r²SCAN+rVV10 run on BaWS4 (I41/a) finished: CBM effective mass = 1.70 m₀